Calculated properties

When europium ruthenium boride (EuRuB) in P4/nmm is calculated with r²SCAN+rVV10, the average QTAIM atomic volume of Eu is 30.8 Å^3, the average QTAIM atomic volume of Ru is 17.5 Å^3 and the average QTAIM atomic volume of B is 12.6 Å^3.
We ran DFT (r2SCAN) on La$_{2}$Ag$_{2}$Sn$_{3}$ intermetallic in Cmcm and found that its average QTAIM atomic volume of La is 24.9 Å^3, its average QTAIM atomic volume of Ag is 22.0 Å^3 and its average QTAIM atomic volume of Sn is 30.4 Å^3.
When ytterbium uranium telluride (YbUTe$_{4}$) in Imm2 is calculated with r²SCAN+rVV10, the average QTAIM atomic volume of Yb is 16.8 Å^3, the average QTAIM atomic volume of U is 21.9 Å^3 and the average QTAIM atomic volume of Te is 35.9 Å^3.
We ran r²SCAN+rVV10 on C$_{16}$H$_{18}$Cl$_{2}$N$_{2}$OZn in P-1 and found that its average QTAIM atomic volume of N is 12.9 Å^3, its average QTAIM atomic volume of H is 6.6 Å^3, its average QTAIM atomic volume of Zn is 12.3 Å^3, its average QTAIM atomic volume of C is 10.1 Å^3, its average QTAIM atomic volume of O is 14.2 Å^3 and its average QTAIM atomic volume of Cl is 34.6 Å^3.
We ran DFT (r2SCAN) on ordered Hg$_{0.25}$Cd$_{0.75}$F$_{2}$ in Pm-3m and found that its average QTAIM atomic volume of Hg is 16.9 Å^3, its average QTAIM atomic volume of Cd is 13.8 Å^3 and its average QTAIM atomic volume of F is 12.7 Å^3.
When LaPt$_{2}$In intermetallic in Amm2 is calculated with DFT (r2SCAN), the average QTAIM atomic volume of La is 19.8 Å^3, the average QTAIM atomic volume of Pt is 24.4 Å^3 and the average QTAIM atomic volume of In is 19.9 Å^3.
We ran DFT (r2SCAN) on V$_{2}$Ni$_{3}$Pd$_{4}$ intermetallic in C2/m and found that its average QTAIM atomic volume of V is 9.6 Å^3, its average QTAIM atomic volume of Ni is 11.7 Å^3 and its average QTAIM atomic volume of Pd is 15.6 Å^3.
We ran DFT (r2SCAN) on bismuth palladium sulfide (BiPdS) in P2$_{1}$3 and found that its average QTAIM atomic volume of Bi is 23.9 Å^3, its average QTAIM atomic volume of Pd is 18.3 Å^3 and its average QTAIM atomic volume of S is 21.7 Å^3.
When Pd$_{8}$CuAl$_{2}$ intermetallic in C2/m is calculated with DFT (r2SCAN), the average QTAIM atomic volume of Pd is 16.9 Å^3, the average QTAIM atomic volume of Cu is 11.8 Å^3 and the average QTAIM atomic volume of Al is 5.8 Å^3.
When MnUO$_{4}$ (manganese uranate) in Imma is calculated with r²SCAN+U, the average QTAIM atomic volume of Mn is 9.9 Å^3, the average QTAIM atomic volume of U is 14.5 Å^3 and the average QTAIM atomic volume of O is 13.5 Å^3.
We ran r²SCAN+U on Sr2CuF6 in Pba2 and found that its average QTAIM atomic volume of Sr is 16.2 Å^3, its average QTAIM atomic volume of Cu is 10.8 Å^3 and its average QTAIM atomic volume of F is 15.1 Å^3.
We ran r²SCAN+rVV10 on barium silver bismuth oxide (Ba$_{7}$AgBi$_{2}$O$_{2}$) in I4/mmm and found that its average QTAIM atomic volume of Ba is 30.1 Å^3, its average QTAIM atomic volume of Ag is 50.8 Å^3, its average QTAIM atomic volume of Bi is 61.3 Å^3 and its average QTAIM atomic volume of O is 16.7 Å^3.